DFT results

PBEsol run on Na2SrO2 (11-20) surface (P-3m1), 9.4 Å film finished: VBM depth below vacuum = 3.6 eV
mBEEF run on MgB2C2 (Pnnm), (001) surface, 5.5 Å film finished: VBM depth below vacuum = 5.4 eV
LDA run on InGaPAs (010) surface (Pmm2), 18.3 Å film finished: VBM depth below vacuum = 5.0 eV
r²SCAN run on KCdAs (100) surface (P4/nmm), 4.5 Å film finished: VBM depth below vacuum = 2.6 eV
r²SCAN run on KLiTlSb (11-20) surface (R3m), 4.7 Å film finished: VBM depth below vacuum = 3.8 eV
MS-PBEl run on Li3LaAs2, slab model of the (10-10) surface, about 11 Å thick finished: VBM depth below vacuum = 3.8 eV
HSEsol run on Cd4ZnS5, (010) film, about 10 Å thick ({110} on the underlying cubic axes), with Se for the outermost S finished: VBM depth below vacuum = 6.2 eV
r²SCAN run on MgCdSe2 (010) surface (Cm), 4.3 Å film finished: VBM depth below vacuum = 6.4 eV